compound, space group, case, theory, remark, result
germanium, -, "substitutional In atom neighboring a F interstitial defect, at the measured lattice, charge 0, C1 but nearly Cs symmetry, local vibrational mode: the highest of 2, mainly a stretch of Ge-F", r²SCAN, the cell may be too small, fractional contribution of the defect's fluorine atom to the kinetic energy of the mode 0.89; squared amplitude of the normalized mass-weighted eigenvector on a Ge atom 1.85 Å from the defect F 0.10; displacement angle θ relative to ⟨111⟩ (defect F) 10 deg
Ti2CN, I41/amd, "Ca migration by the vacancy mechanism, an ordered alloy, on Ti's site, paired with a vacancy of Ti", RPBE on r²SCAN geometries, the same calculation in r2SCAN missed its lab check; diffusion in real samples may be far faster, "activation energy of diffusion with equilibrium vacancies, referenced to bulk Ti 9.28 eV"
fluorinated monoclinic HfO2(001) surface with 7.6 bridging F atoms per nm², -, "surface Hf atom (bonded to 4 O and 2 F, and to C of the adsorbate; 1.1 Å below the adsorbate-free surface's top heavy atom) beside intact adsorbed CO, coverage 0.95 per nm²", HSE06 ΔSCF on r²SCAN+rVV10 geometries, "its lab check passed, but had no case like this; one of several forms of this termination; the surface is metastable, as it has a lower form; its calibration, in a metal, may not carry over; less sure for a transition metal in a compound", "EB(Hf 4f7/2) (adsorbate-free surface E_vac = 0, calibrated to one experimental line) 22.75 eV"
α-cristobalite SiO2(101) slab bearing 4.9 single silanols (≡Si-OH) per square nanometer of surface, -, "band of the antisymmetric Si-O stretch of O bonded to Mg and two Si (one mode per cell) at the reacting site after the step Mg-O-H* + HfCl4 → Mg-O-HfCl3* + HCl (earlier: MgCp2 binds at O-H and loses Cp as CpH, then H2O replaces the grafted group's Cp with OH, releasing CpH), 1.6 nm² cell", GGA-PBEsol, "not checked against measurements; the product may have lower forms; rough, from few k-points", "infrared intensity per cell, sum of the two in-plane polarizations 650 km/mol"
the reaction HCOOH* → CHOH* + O* on Ir(211) precovered with 1.6 acac per nm², -, "1.82 nm² cell, acac: acetylacetonate", r²SCAN+rVV10//rev-vdW-DF2, "the same calculation in rev-vdW-DF2 missed its lab check on clean surfaces' barriers; the layer has a lower arrangement that the search missed; counts from the reactant's rearranged layer; the top may be too high, as its layer is in a higher form than the reactant's; the search may have missed a lower arrangement of the layer; the clean surface's cell may differ in width", "transition-state destabilisation relative to the clean surface, both energies referenced to the gas (positive = less stable) 0.24 eV"
Mg in the Σ7 (0001) twist grain boundary of HCP Ru, -, one solute atom per 1.33 nm², RPBE, only its sign in r2SCAN was checked against measurements, "Rice-Wang change in cleavage work per impurity atom (negative when embrittling), impurity at its minimum-energy site on either cleaved surface -0.92 eV"
anatase (titanium(IV) oxide), -, "Be_i diffusion, path: the lowest for long-range travel, charge +2", GGA-PBEsol, not checked against measurements, "migration barrier 1.14 eV; volume of migration, defined as +∂Em/∂p -1.3 Å^3; biaxial strain sensitivity of the activation energy for migration, (001) plane, tension positive -138 meV/%; min. dE_m/dε over orientations (uniaxial stress ∥ [100], tensile ε > 0) -90 meV/%; largest (most positive) strain coefficient of the migration energy among orientations, under uniaxial tension along [100] -24 meV/%"
gas-phase proton-transfer reaction Pt(OH)F5 + H2O → Pt(OH)2F4 + HF, -, -, transition-state theory with Eckart tunneling on ωB97M-V//ωB97X-D3(BJ), this method missed its lab check on rates; strong spin-orbit coupling is left out, log10 of the reaction efficiency k/k_coll at 100 °C in the high-pressure limit -6.3; log10 of the reaction efficiency k/k_coll at 200 °C in the high-pressure limit -5.7; log10 of the reaction efficiency k/k_coll at 300 °C in the high-pressure limit -5.3; log10 of the reaction efficiency k/k_coll at 400 °C in the high-pressure limit -5.0